First-principles data

interstitial hydrogen near the interfaces of SiO2 with the two polar faces of 4H-SiC (model 3), 0.1 Å into the amorphous SiO2 from interface 2, the C face, (000-1), of 4H-SiC against SiO2, bonded to 1 C at charge +1, bonded to 1 Si at charge -1
functional: HSE
remark: one site in one model; a metastable level; this method missed its lab check; includes rebonding
vertical level above valence band of 4H-SiC (charge 0 to +1): 0.30 eV
relaxation energy after the vertical transition (charge 0 to +1): 2.74 eV
mass-weighted displacement ΔQ between the charge states (+1/0): 7.4 amu^½ Å